AlNi in R-3m, No. 166 | PBE (remark: doubtful: it includes the strain energy of another functional's geometry) | ΔH_f -0.40 eV per atom [measured: AlNi (Pm-3m): formation enthalpy -118 kJ/mol]